With r²SCAN molecular dynamics, we obtain for the recoil ejection of SiCl from the surface of chlorine-terminated Si₀.₅Ge₀.₅ (100) in the 2×1 reconstruction with singly capped dimer atoms (COM kick to SiCl along the outward normal, E_recoil = 7.69 eV, 3 Si-Ge bonds to slab, group's Si at depth 2.03 Å from topmost atom, A_cell = 1.22 nm², T = 0 K, one run) a vertical displacement of SiCl at 12.38 fs of 0.58 Å, a vertical displacement of SiCl at 24.25 fs of 1.07 Å, a vertical displacement of SiCl at 37.85 fs of 1.53 Å, a vertical displacement of SiCl at 54.86 fs of 2.00 Å, a vertical displacement of SiCl at 74.87 fs of 2.50 Å and a vertical displacement of SiCl at 98.87 fs of 3.04 Å.
Calculations on the recoil ejection of SiCl from the surface of Si(111), with one Cl on each top Si atom (kick 25° from the outward normal at a random open azimuth to the group SiCl as a whole, which has 3 Si-Si bonds to the surface and whose Si lies 2.06 Å below the highest atom, 1.15 nm² cell at 0 K, one trajectory after a recoil of 9.819 eV) with r²SCAN molecular dynamics yield a vertical displacement of SiCl at 11.27 fs of 0.55 Å, a vertical displacement of SiCl at 21.69 fs of 1.00 Å, a vertical displacement of SiCl at 37.35 fs of 1.57 Å, a vertical displacement of SiCl at 54.16 fs of 2.07 Å, a vertical displacement of SiCl at 71.31 fs of 2.53 Å and a vertical displacement of SiCl at 92.53 fs of 3.06 Å.